DFT results

Compound & System & Method & Remark & Log10 of the net rate per site in s⁻¹, ignoring competing reactions (250 °C) & Log10 of the net rate per site in s⁻¹, ignoring competing reactions (400 °C) & Log10 of the net rate per site in s⁻¹, ignoring competing reactions (550 °C) \\
\hline
a-SiO2 with a surface OH coverage of 4.1 per nm² & reaction MoF6 → MoF5* + F* at a full inhibitor layer of bis(dimethylamino)dimethylsilane (bound by SiMe2(NMe2)2 + H* → SiC4H12N* + C2H7N; 2.1 per nm²), 1.45 nm² surface unit cell, gas-phase pressure of 10 Pa & transition-state theory on optB88-vdW//r2SCAN+rVV10 & not checked against measurements; a product has no bond to the surface, and might desorb; one patch of a glass that a learned potential made; the product can fall back, so it assumes a further step that takes 1 s; the slab has a lower form; with estimated vibrations & -11.6 & -9.1 & -8.5 \\